| crystal | symmetry | case | theory | Eg (DMFT, paramagnetic) [eV] | maximum persistent local magnetic moment along one axis in the paramagnetic state (DMFT) [μB] | largest equal-time local moment along one axis in DMFT [μB] |
|---|---|---|---|---|---|---|
| Sr2NiSbO6 | I4/m | double counting: following, kelvin: 600 | PBEsol+DMFT at 600 K, paramagnetic | 0.0 | 1.0 | 1.37 |
| CdRuBr6 | C2 | double counting: following, kelvin: 600 | PBEsol+DMFT at 600 K, paramagnetic | 0.0 | 1.7 | 2.10 |